compound	case	functional	remark	result
bare Mo(110) slab	reaction [C4H9S]* + MoCl5 → Cl* + [C4H9S]MoCl4* at a full inhibitor layer of butanethiol (bound by BuSH → C4H9S* + ½ H2; 5.9 per nm²), less one molecule per cell,, 1.54 nm² of surface per supercell	r2SCAN+rVV10	not checked against measurements; other bonds change too	reaction energy (from the separated reactants to the adsorbed products) -4.33 eV
the reaction CH3C(CH)C(CH2)CH3* → CH3C(CH)C(CH)CH3* + H* on Ru(10-11)	-	rev-vdW-DF2	not checked against measurements	reaction energy (each species adsorbed separately) -0.57 eV
otherwise clean Si(001)-(2×1) surface	reaction PH2* → PH* + H* (decomposition of an adsorbed fragment; the group's H moves to a surface Si atom that is three or more bonds from its site, and its P atom bonds to a surface Si atom that is bonded to its site) at neighbouring atoms of two dimers in one row (Si-PH2 and Si-H), slab model with a 2.36 nm² lateral cell	RPBE//r2SCAN+rVV10	not checked against measurements; a state with two lone dangling bonds may have a lower, spin-polarized form; the reference surface isn't in its lowest form	reaction energy -1.09 eV
splitting of chemisorbed Al(C2H5)I into adsorbed Al(C2H5) and an iodine adatom on Al-terminated Al3Ti(110)	-	rev-vdW-DF2	this method puts whole depositions too far uphill	reaction energy (each species adsorbed separately) 0.14 eV